DFT results

optPBE-vdW gives Fe6AlGaSi4 (P6/mmm) (remark: doubtful: it includes the strain energy of another functional's geometry) an energy of mixing from Fe3GaSi2 and Fe3AlSi2 in the P6/mmm structure of -0.763 meV/atom.